Computed values

SrPdSb₂ (Cmcm) | r2SCAN+rVV10 | interband ε2 (0.5 eV): 63 | interband ε2 (0.75 eV): 36 | interband ε2 (1 eV): 18 | interband ε2 (1.25 eV): 14 | interband ε2 (1.5 eV): 12 | interband ε2 (2 eV): 10
Au₂Ga (P2₁/m) | DFT-r2SCAN | elastic constant (C46): 1.8 GPa
LiGdRhSb (F-43m) | DFT-r2SCAN | largest spin moment within a sphere: 7.07 μB
C₁₃H₂₀BNO₂ (P1̄) | r2SCAN+rVV10 | formation energy: -0.26 eV/atom
KCoZrS₃ (P2₁/m) | DFT-r2SCAN | nearest neighbours (Co–S): 2.27 Å | nearest neighbours (Zr–S): 2.53 Å | nearest neighbours (K–S): 3.15 Å
Sr₂Ru₇B₈ (P4₂/m) | DFT-r2SCAN | reflectance (450 nm): 45 % | reflectance (550 nm): 47 % | reflectance (633 nm): 48 % | reflectance (650 nm): 48 %
BaMn(SeO₄)₂ (R3̄) | r2SCAN+U | site moments (Mn): 4.30 μB
BaMg₂BiSb (P3m1) | r2SCAN shifted to the HSE06 gap + SOC | refractive index at long wavelengths: 3.19 | electronic permittivity: 10.2 | refractive index at 589 nm: 3.75 | birefringence at long wavelengths: 0.047 | birefringence at 589 nm: 0.122 | onset of direct absorption at 1 per μm: 1.31 eV
SrEuGe₂N₄ (I4̄) | DFT-r2SCAN | net magnetic moment: 0.88 μB/atom
Sc₃MgC (Pm3̄m) | DFT-r2SCAN (remark: metallic, and in good metals electrons carry most of the heat) | bulk over shear modulus: 1.34 | longitudinal sound speed: 7.77 km/s | transverse sound speed: 4.75 km/s | mean sound speed: 5.25 km/s | Debye temperature: 580 K | minimum lattice thermal conductivity: 1.3 W/(m K)
Cs₄V₂O₇ (C2/m) | DFT-r2SCAN | calculated least direct gap: 3.95 eV
PdIn (P213) | DFT-r2SCAN | states at the Fermi level: 0.32 per eV per atom
LaPdAs (P63/mmc) | DFT-r2SCAN | states at the Fermi level per eV per atom of its element (La 5d): 0.22 | states at the Fermi level per eV per atom of its element (La 4f): 0.016 | states at the Fermi level per eV per atom of its element (Pd 4d): 0.021 | states at the Fermi level per eV per atom of its element (As 4s): 0.001 | states at the Fermi level per eV per atom of its element (As 4p): 0.038
Mg₂IrAu (Fm3̄m) | DFT-r2SCAN | nearest neighbours (Mg–Au): 2.74 Å | nearest neighbours (Mg–Ir): 2.74 Å
NiCu₃ (R3̄m) | DFT-r2SCAN | interband ε2 (3 eV): 8.4 | interband ε2 (5 eV): 5.9
Zr2Pt3Zn (P4mm) | DFT-r2SCAN | formation energy: -1.01 eV/atom
Ba₂Pt₄Ga₃Si (P4̄m2) | DFT-r2SCAN | colour CIELAB (L*): 82 | colour CIELAB (a*): -3 | colour CIELAB (b*): 16 | colour CIELAB (C*): 16
Ca3In2As4 (Pnnm) | DFT-HSE06 | calculated band gap: 0.88 eV
WMo₃ (P2/m) | DFT-r2SCAN | formation energy: 0.00 eV/atom
LaPtAuSi₂ (P4/nmm) | DFT-r2SCAN | mean Bader charge (La): 1.62 e | mean Bader charge (Pt): -1.92 e | mean Bader charge (Au): -0.86 e | mean Bader charge (Si): 0.58 e
Ca₂Ag₃Zn₂ (C2/m) | DFT-r2SCAN | interband ε2 (3 eV): 5.3 | interband ε2 (5 eV): 3.7
ZrTi₂H₄ (Fd3̄m) | DFT-r2SCAN | permittivity at 633 nm (ε1): -14 | permittivity at 633 nm (ε2): 20
ZnNi5Se8 (F-43m) | DFT-r2SCAN | electrons per atom (filled shells, Zn 3d): 10 | band centre from the Fermi level (filled shells, Zn 3d): -7.37 eV | electrons per atom (filled shells, Ni 3d): 8.6 | band centre from the Fermi level (filled shells, Ni 3d): -2.58 eV | electrons per atom (filled shells, Se 4p): 4.6 | band centre from the Fermi level (filled shells, Se 4p): -3.67 eV
Ba₄CoOs₂O₁₂ (R3̄m) | r2SCAN+U | sizes of spin moments (with spin-orbit coupling, Co): 2.64 μB | sizes of spin moments (with spin-orbit coupling, Os): 0.39 μB | net spin moment (with spin-orbit coupling): 1.13 μB per formula unit